Within r²SCAN+rVV10, a lone W adatom on the Sn-alloyed Cu(100) surface, with Sn in 25% of top-layer sites (remark: the added element's arrangement is assumed) is found to have a distance to the closest Cu atom at the transition state for the easiest surface hop of 2.39 Å, a h$_{TS}$ of the easiest hop (zero at the clean surface's outermost atom) of 1.50 Å, a Bader partial charge at the lowest-barrier hop's transition state of 0.21 e and an absolute Hirshfeld spin moment of the adatom at the saddle point of the easiest hop of 3.63 μB.